Computed values

RuCo4Ir3 (space group Cm, No. 8) was studied in PBEsol, where its V/N equals 12.1 Å3/atom. Within r2SCAN, CrPtPd6 (space group P4/mmm) is found to have a V/N of 14.9 Å3/atom.